Ga₅IrLa [P4/mmm, No. 123]; r²SCAN; field gradient Vzz (La): -1.18 ×10²¹ V/m²; field gradient's asymmetry (La): 0.00; quadrupole coupling size (La): 5.86 MHz; highest NQR line (La): 1.26 MHz